| Formula | Symmetry | Theory | Average electron effective mass [m0] |
|---|---|---|---|
| Rb2AgNp3O12 | R-3m | DFT-r2SCAN | 32.00 |